## AlCu$_{4}$ (I4/m)
LDA results
remark: doubtful: it includes the strain energy of another functional's geometry
formation energy per atom: -0.15 eV per atom

## AgPt$_{5}$P (P4/mmm)
LDA results
formation energy per atom: -0.19 eV per atom